First-principles data

Q: What does r²SCAN+rVV10 give for the reaction Si-CH3 + H2O → Si-OH + CH4 of one molecule with one Si-CH3 bond in methyl-terminated OSG (SiCOH) with Me/Si ≈ 0.67 (Si27C18O45H54 cell) (at one 1.83 Å bond picked for a low transition state, with the attacked Si bonded to 3 O and 1 C, and the leaving C to 3 H and 1 Si at angles of 110°, 111° and 113° to the bond, before the molecule comes) (remark: the glass is a bond-switching model)?
A: The Bader charge of the attacked Si is 3.15 e and the Bader charge of the leaving C is -0.80 e.

Task: estimate the r²SCAN+rVV10 result for the reaction Si-CH3 + H2 → Si-H + CH4 of one molecule with one Si-CH3 bond in hydrogenated amorphous silicon carbonitride (SiCN:H) with 39% H (modelled as Si36N22C28H54) (at one 1.87 Å bond picked as typical, with the attacked Si bonded to 1 H and 3 C, and the leaving C to 3 H and 1 Si at angles of 105°, 113° and 114° to the bond, with the molecule beside it, before it reacts) (remark: the glass is a bond-switching model).
Answer: Bader charge of the attacked Si 2.74 e, Bader charge of the leaving C -0.74 e, Bader charge of the molecule's attacking H -0.02 e and Bader charge of the transferred H 0.01 e

Q: What does r²SCAN+rVV10 give for the reaction Si-Si + HF → Si-F + H-Si of one molecule with one Si-Si bond in amorphous Si40C44H60 (SiC:H, [H] = 42 at.%) (at one 2.21 Å bond picked as typical, with the attacked Si bonded to 1 H, 2 C and 1 Si, and the leaving Si to 3 C and 1 Si at angles of 88°, 100° and 115° to the bond, in the product) (remark: the glass is a bond-switching model; other bonds change too; the attacked bond doesn't fully break)?
A: The Bader charge of the attacked Si is 2.84 e, the Bader charge of the leaving Si is 2.71 e, the Bader charge of the molecule's F is -0.87 e and the Bader charge of the transferred H is -0.74 e.

Q: What does r²SCAN+rVV10 give for the reaction Si-O + NH3 → Si-NH2 + H-O of one molecule with one Si-O bond in standard-density a-SiO2 network prepared by the bond-switch technique (saddle-point geometry for one typical bond, originally r(Si–O) = 1.62 Å, θ(Si–O–Si) = 157°, CN(attacked Si) = 4 O, CN(leaving O) = 2 Si) (remark: the glass is a bond-switching model)?
A: The Bader charge of the attacked Si is 3.23 e, the Bader charge of the leaving O is -1.53 e, the Bader charge of the molecule's N is -1.56 e and the Bader charge of the transferred H is 0.57 e.

Task: estimate the r²SCAN+rVV10 result for the reaction Si-H + NH3 → Si-NH2 + H2 of one molecule with one Si-H bond in amorphous SiN:H containing 20 at.% hydrogen (modeled as Si44N62H26) (at one 1.48 Å bond picked as typical, with the attacked Si bonded to H at 1.48, N at 1.73, N at 1.74 and N at 1.81 Å, and the leaving H to 1 Si, with the molecule beside it, before it reacts) (remark: the glass is a bond-switching model).
Answer: Bader charge of the attacked Si 2.97 e, Bader charge of the leaving H -0.68 e, Bader charge of the molecule's N -1.27 e and Bader charge of the transferred H 0.44 e

Q: What does r²SCAN+rVV10 give for the reaction Si-H + NH3 → Si-NH2 + H2 of one molecule with one Si-H bond in non-crystalline SiCN hydrogenated to 21 at.% H (cell formula Si46N32C26H28) (at one 1.49 Å bond picked as typical, with the attacked Si bonded to 1 H, 1 N and 2 C, and the leaving H to 1 Si, before the molecule comes) (remark: the glass is a bond-switching model)?
A: The Bader charge of the attacked Si is 2.78 e and the Bader charge of the leaving H is -0.68 e.

Q: What does r²SCAN+rVV10 give for the reaction Si-O + HCl → Si-Cl + H-O of one molecule with one Si-O bond in Si2N2O glass (one typical bond, r = 1.6 Å, θ(Si–O–Si) = 145°, attacked Si with CN_O = 3 and CN_N = 1, leaving O with CN_Si = 2, result for the product) (remark: a learned potential made the glass; other bonds change too; the attacked bond doesn't fully break)?
A: The Bader charge of the attacked Si is 3.18 e, the Bader charge of the leaving O is -1.51 e, the Bader charge of the molecule's Cl is -0.78 e and the Bader charge of the transferred H is 0.65 e.

Task: estimate the r²SCAN+rVV10 result for the reaction Si-O + NH3 → Si-NH2 + H-O of one molecule with one Si-O bond in borophosphosilicate glass with three B and two P to 14 Si (modelled as Si28B6P4O75) (at one 1.61 Å bond picked as typical, with the attacked Si bonded to 4 O, and the leaving O to 2 Si at an angle of 150° to the bond, in the product) (remark: the glass is a bond-switching model).
Answer: Bader charge of the attacked Si 3.24 e, Bader charge of the leaving O -1.49 e, Bader charge of the molecule's N -1.68 e and Bader charge of the transferred H 0.68 e